First-principles data

formula	symmetry	case	method	computed electronic gap between occupied and empty levels [eV]
Mo₂S₃Se	P3m1, No. 156	P-for-S substitution (site 1 of 3), x_P = 8.33%	MS2	0.000